cubic Cr2Te4Zn (Fd-3m), neutral point defect Zn_i, vs. pure elements, 28 atoms/cell; DFT-HSE06 (remark: doubtful: it includes the strain energy of another functional's geometry); ΔE_f: 1.25 eV
rhombohedral S4Se4Sn3W (R3m), neutral point defect V_S (next to 3 Sn), vs. pure elements, 48 atoms/cell; rev-vdW-DF2 (remark: doubtful: it includes the strain energy of another functional's geometry); ΔE_f: 0.02 eV
monoclinic Ir3RhSi4 (Pm), neutral point defect V_Si (site 3 of 4), vs. pure elements, 32 atoms/cell; DFT (LDA) (remark: doubtful: it includes the strain energy of another functional's geometry); ΔE_f: 4.06 eV
orthorhombic AlGa5P4Sb2 (Pmm2), neutral point defect V_Ga (site 2 of 3), vs. pure elements, 48 atoms/cell; DFT-PBEsol (remark: doubtful); ΔE_f: 2.23 eV